DFT results

When the reaction Ge-S + HCl → Ge-Cl + H-S of one molecule with one Ge-S bond in a-GeS2 (before reaction, molecule next to a 2.22 Å scissile bond chosen as representative, where the attacked germanium has 4 S ligands and the leaving sulfur binds 2 Ge at 106° to the bond) is calculated with r2SCAN+rVV10 (remark: a learned potential made the glass), the internuclear distance r between the attacked germanium and the leaving sulfur is 2.21 Å, the Ge–Cl distance (attacked atom to the molecule's Cl) is 3.73 Å, the separation between the incoming molecule's Cl and the transferred H is 1.32 Å and the distance between the leaving S and the transferred H is 3.33 Å.